Calculated properties

When an O atom (bonded to 4 In; 3.63 Å from the defect) at an O vacancy holding two H (charge +2; as one H on metal and a hydroxyl; the missing O was bonded to 4 In; nearest metals In at 2.1 Å, In at 2.5 Å, In at 2.8 Å, In at 2.9 Å and In at 3.5 Å) in amorphous In2O3 is calculated with LAK on r2SCAN geometries (remark: such values missed their lab check; a learned potential made the glass), the electric quadrupole coupling constant C_Q of the O-17 nucleus is -1.67 MHz.
We ran HSE06 on r2SCAN geometries on an O atom (bonded to 2 In and 2 Ga at 1.88 to 2.41 Å) in low-density a-InGaZnO₄ model with ρ = 4.75 g·cm⁻³ (defect-free quenched configuration #6) (remark: such values missed their lab check; a learned potential made the glass) and found that its electric quadrupole coupling constant C_Q of the O-17 nucleus is -3.04 MHz.
When an O atom (bonded to 1 In and 2 Ga; to 1 In and 3 Ga without the defect; 2.02 Å from the defect) at an O vacancy (charge +2; the missing O was bonded to 1 In and 2 Ga; nearest metals Ga at 1.9 Å, In at 2.5 Å, Ga at 2.7 Å, In at 3.4 Å and Ga at 3.5 Å) in non-crystalline In-Ga oxide of metal composition In:Ga = 1:1 is calculated with DFT-r2SCAN (remark: such values missed their lab check; a learned potential made the glass; includes a lasting rearrangement of the glass), the electric quadrupole coupling constant C_Q of the O-17 nucleus is 4.09 MHz and the electric field gradient asymmetry parameter is 0.56.
We ran LAK on r2SCAN geometries on an O atom (bonded to 3 In and 1 Zn; 3.42 Å from the defect) at an O vacancy holding two H (charge 0; as two H on metals; the missing O was bonded to 2 In and 2 Zn; nearest metals Zn at 1.9 Å, In at 2.2 Å, Zn at 2.5 Å, In at 2.5 Å and Zn at 3.0 Å) in non-crystalline In–Ga–Zn oxide with [In]:[Ga]:[Zn] = 3:1:1 (remark: such values missed their lab check; a learned potential made the glass) and found that its electric quadrupole coupling constant C_Q of the O-17 nucleus is 1.52 MHz.
We ran LAK on r2SCAN geometries on an O atom (bonded to 1 In, 1 Ga and 2 Zn at 1.90 to 2.48 Å) in non-crystalline In–Ga–Zn oxide with [In]:[Ga]:[Zn] = 3:1:2 (defect-free quenched configuration #5) (remark: such values missed their lab check; a learned potential made the glass) and found that its electric quadrupole coupling constant C_Q of the O-17 nucleus is 3.27 MHz.
We ran HSE06 on r2SCAN geometries on an O atom (bonded to 1 In and 3 Zn; 3.51 Å from the defect) at interstitial H (charge -1; as a hydroxyl; nearest metals Zn at 2.4 Å, Zn at 2.4 Å, Zn at 2.5 Å, In at 2.7 Å and In at 3.0 Å) in non-crystalline In-Zn oxide of metal composition In:Zn = 1:1 (remark: such values missed their lab check; a learned potential made the glass; it may ionize in a larger cell; metals trap two of the electrons, and in HSE06 such forms are almost never as stable as charge +1) and found that its electric quadrupole coupling constant C_Q of the O-17 nucleus is 3.39 MHz.
When an O atom (bonded to 4 Zn; 3.07 Å from the defect) at interstitial H (charge -1; as H on metal; nearest metals Zn at 1.7 Å, Zn at 1.8 Å, Zn at 2.6 Å, Zn at 3.3 Å and Zn at 3.3 Å) in amorphous Ga-Zn oxide (Ga:Zn = 1:5) is calculated with LAK on r2SCAN geometries (remark: such values missed their lab check; a learned potential made the glass; usually not the lowest form at this charge), the electric quadrupole coupling constant C_Q of the O-17 nucleus is 2.57 MHz.
When an O atom (bonded to 3 In and 1 Zn; 3.88 Å from the defect) at interstitial H (charge +1; as a hydroxyl; nearest metals Ga at 2.4 Å, Zn at 2.6 Å, In at 2.6 Å, Ga at 3.1 Å and Ga at 3.5 Å) in non-crystalline In–Ga–Zn oxide with [In]:[Ga]:[Zn] = 1:1:4 is calculated with LAK on r2SCAN geometries (remark: such values missed their lab check; a learned potential made the glass), the electric quadrupole coupling constant C_Q of the O-17 nucleus is 2.51 MHz.
We ran DFT-r2SCAN on an O atom (bonded to 4 In; 3.13 Å from the defect) at an O vacancy holding one H (charge +1; as H on metal; the missing O was bonded to 4 In; nearest metals In at 2.2 Å, In at 2.2 Å, In at 2.3 Å, In at 2.3 Å and In at 3.4 Å) in amorphous In-Ga-Zn oxide (In:Ga:Zn = 10:1:1) (remark: such values missed their lab check; a learned potential made the glass) and found that its electric quadrupole coupling constant C_Q of the O-17 nucleus is -1.85 MHz and its electric field gradient asymmetry parameter is 0.23.
When an O atom (neighbours Ga at 1.92 Å (which has 5 O), In at 2.02 Å (5 O), In at 2.03 Å (6 O); 3.75 Å from the defect) at an O vacancy (charge 0; the missing O was bonded to 2 In, 1 Ga and 1 Zn; nearest metals Zn at 1.4 Å, In at 2.3 Å, In at 2.4 Å, Ga at 2.4 Å and Zn at 3.5 Å) in non-crystalline In–Ga–Zn oxide with [In]:[Ga]:[Zn] = 2:1:1 is calculated with DFT-r2SCAN (remark: such values missed their lab check; a learned potential made the glass; it may ionize in a larger cell), the electric quadrupole coupling constant C_Q of the O-17 nucleus is 4.74 MHz and the electric field gradient asymmetry parameter is 0.53.
When an O atom (bonded to 1 Ga and 3 Zn; to 1 In and 3 Zn without the defect; 1.70 Å from the defect) at an O vacancy (charge 0; the missing O was bonded to 1 In, 1 Ga and 2 Zn; nearest metals Zn at 1.7 Å, In at 1.7 Å, Ga at 2.0 Å, Zn at 2.4 Å and Zn at 3.5 Å) in non-crystalline In–Ga–Zn oxide with [In]:[Ga]:[Zn] = 2:1:3 is calculated with LAK on r2SCAN geometries (remark: such values missed their lab check; a learned potential made the glass; it may ionize in a larger cell; includes a lasting rearrangement of the glass), the electric quadrupole coupling constant C_Q of the O-17 nucleus is -1.42 MHz.
When an O atom (bonded to 3 In and 1 Zn; 2.62 Å from the defect) at an O vacancy (charge 0; the missing O was bonded to 2 In, 1 Ga and 1 Zn; nearest metals Ga at 1.7 Å, Zn at 1.7 Å, In at 2.5 Å, In at 3.0 Å and Ga at 3.5 Å) in non-crystalline In–Ga–Zn oxide with [In]:[Ga]:[Zn] = 5:1:3 is calculated with DFT-r2SCAN (remark: such values missed their lab check; a learned potential made the glass; the sign means little, as η is near 1), the electric quadrupole coupling constant C_Q of the O-17 nucleus is -2.10 MHz and the electric field gradient asymmetry parameter is 0.94.